Q: What does r2SCAN+D4 give for a (1 1 0)-oriented surface of Ga7Al3 in C2/m (film thickness 11.5 Å)?
A: The calculated energy gap is 0.0 eV.